InGaZnO<sub>4</sub> with an amorphous structure, In atom (bonded to 5 O; 3.88 Å from the defect) at interstitial H (charge -1; as H on metal; nearest metals Ga at 1.6 Å, Zn at 1.8 Å, Ga at 2.9 Å, In at 3.0 Å and Ga at 3.2 Å) | DFT (r2SCAN) (remark: such values missed their lab check, which had only other elements; a learned potential made the glass; usually not the lowest form at this charge) | quadrupole coupling C_Q of ¹¹⁵In: 267 MHz | field-gradient asymmetry η: 0.68